First-principles data

Q: What does r²SCAN+rVV10 give for an isolated ZrO2(111) slab of 5 cation planes built from the cubic P-43m phase (in-plane lattice relaxed, with areas as cut, bare, held to its symmetry) (remark: not checked against measurements; keeps its phase only while its symmetry is held; the k-mesh can miss a band edge)?
A: The electron affinity (E_vac − bulk E_C), higher-E_vac face is 3.15 eV and the EA (bulk band edge, lower-vacuum-level surface) is 3.04 eV.

Task: estimate the r²SCAN+rVV10 result for a freestanding (010)-oriented nonpolar Pbcn HfO2 thin film with a thickness of 8 cation layers (indices based on a 4.9 × 5.7 × 5.2 Å unit cell, bare surfaces) (remark: not checked against measurements; the k-mesh can miss a band edge).
Answer: electron affinity (EA) based on the bulk conduction band edge, averaged over the top and bottom surfaces 2.43 eV